crystal	theory	ΔEv (HfO2 relative to Zn2PN3) [eV]	ΔEc (HfO2 relative to Zn2PN3) [eV]
Pbca HfO2(011) on Cmc2_1 Zn2PN3(100), lattice match 2	r2SCAN+rVV10 with HSE06 band edges	-1.36	0.436